Computed values

compound; symmetry; system; theory; remark; result
YRhTeO6; P-31c; p-type conduction; HSE06+SOC; The holes are so heavy that they may hop rather than move in bands, which the calculation assumes; "thermopower at 900 K for a doping level of 1e+18 cm⁻³ 881 μV K⁻¹; thermopower at 900 K for a doping level of 1e+19 cm⁻³ 682 μV K⁻¹; thermopower at 900 K for a doping level of 1e+20 cm⁻³ 484 μV K⁻¹; thermopower at 900 K for a doping level of 1e+21 cm⁻³ 285 μV K⁻¹"
LaMgSn2; I-42m; p-type conduction; HSE06+SOC; -; "thermopower at 900 K for a doping level of 1e+18 cm⁻³ 12 μV K⁻¹; thermopower at 900 K for a doping level of 1e+19 cm⁻³ 12 μV K⁻¹; thermopower at 900 K for a doping level of 1e+20 cm⁻³ 14 μV K⁻¹; thermopower at 900 K for a doping level of 1e+21 cm⁻³ 28 μV K⁻¹"
ScInO3; R-3; electrons in the conduction band; HSE06+SOC; -; "thermopower at 900 K for a doping level of 1e+18 cm⁻³ -534 μV K⁻¹; thermopower at 900 K for a doping level of 1e+19 cm⁻³ -338 μV K⁻¹; thermopower at 900 K for a doping level of 1e+20 cm⁻³ -156 μV K⁻¹"
ZnVO3F; P2_1/m; electrons in the conduction band; HSE06+SOC; -; "thermopower at 900 K for a doping level of 1e+18 cm⁻³ -854 μV K⁻¹; thermopower at 900 K for a doping level of 1e+19 cm⁻³ -656 μV K⁻¹; thermopower at 900 K for a doping level of 1e+20 cm⁻³ -458 μV K⁻¹; thermopower at 900 K for a doping level of 1e+21 cm⁻³ -263 μV K⁻¹"
SnTaF7; P21/m; electrons; HSE06+SOC; -; "thermopower at 900 K for a doping level of 1e+18 cm⁻³ -803 μV K⁻¹; thermopower at 900 K for a doping level of 1e+19 cm⁻³ -605 μV K⁻¹; thermopower at 900 K for a doping level of 1e+20 cm⁻³ -407 μV K⁻¹; thermopower at 900 K for a doping level of 1e+21 cm⁻³ -212 μV K⁻¹"
calcium nitride bromide; R-3m; electrons in the conduction band; r2SCAN+SOC; -; "thermopower at 900 K for a doping level of 1e+18 cm⁻³ -685 μV K⁻¹; thermopower at 900 K for a doping level of 1e+19 cm⁻³ -486 μV K⁻¹; thermopower at 900 K for a doping level of 1e+20 cm⁻³ -291 μV K⁻¹; thermopower at 900 K for a doping level of 1e+21 cm⁻³ -119 μV K⁻¹"
cubic perovskite strontium hafnium oxide; -; p-type conduction; r2SCAN+SOC; -; "thermopower at 900 K for a doping level of 1e+18 cm⁻³ 868 μV K⁻¹; thermopower at 900 K for a doping level of 1e+19 cm⁻³ 670 μV K⁻¹; thermopower at 900 K for a doping level of 1e+20 cm⁻³ 472 μV K⁻¹; thermopower at 900 K for a doping level of 1e+21 cm⁻³ 276 μV K⁻¹"
SrAg2O2; I41/amd; electrons; r2SCAN+SOC; -; "thermopower at 900 K for a doping level of 1e+18 cm⁻³ -641 μV K⁻¹; thermopower at 900 K for a doping level of 1e+19 cm⁻³ -442 μV K⁻¹; thermopower at 900 K for a doping level of 1e+20 cm⁻³ -247 μV K⁻¹; thermopower at 900 K for a doping level of 1e+21 cm⁻³ -81 μV K⁻¹"
SrMg2BiSb; P3m1; p-type conduction; HSE06+SOC; -; "thermopower at 900 K for a doping level of 1e+18 cm⁻³ 424 μV K⁻¹; thermopower at 900 K for a doping level of 1e+19 cm⁻³ 350 μV K⁻¹; thermopower at 900 K for a doping level of 1e+20 cm⁻³ 176 μV K⁻¹"
SrCaZnAs2; Cmc21; holes; r2SCAN+SOC; The undoped crystal's own electrons and holes change the coefficient by 10 μV/K or more up to 10¹⁸ per cm³ at 900 K, and the second set's often at heavier doping and lower temperature too. Those values hang on the gap, and on giving electrons and holes the same relaxation time. r2SCAN usually makes a gap too narrow. HSE06 gives these bands a gap of 1.24 eV; "thermopower at 900 K for a doping level of 1e+18 cm⁻³ 577 μV K⁻¹; thermopower at 900 K for a doping level of 1e+19 cm⁻³ 412 μV K⁻¹; thermopower at 900 K for a doping level of 1e+20 cm⁻³ 229 μV K⁻¹; thermopower at 900 K for a doping level of 1e+21 cm⁻³ 96 μV K⁻¹"
Y2Si3O3N4; P-421m; holes; r2SCAN+SOC; -; "thermopower at 900 K for a doping level of 1e+18 cm⁻³ 723 μV K⁻¹; thermopower at 900 K for a doping level of 1e+19 cm⁻³ 525 μV K⁻¹; thermopower at 900 K for a doping level of 1e+20 cm⁻³ 328 μV K⁻¹; thermopower at 900 K for a doping level of 1e+21 cm⁻³ 147 μV K⁻¹"
hafnium sulphate; Pnma; electrons in the conduction band; HSE06+SOC; -; "thermopower at 900 K for a doping level of 1e+18 cm⁻³ -751 μV K⁻¹; thermopower at 900 K for a doping level of 1e+19 cm⁻³ -553 μV K⁻¹; thermopower at 900 K for a doping level of 1e+20 cm⁻³ -354 μV K⁻¹; thermopower at 900 K for a doping level of 1e+21 cm⁻³ -159 μV K⁻¹"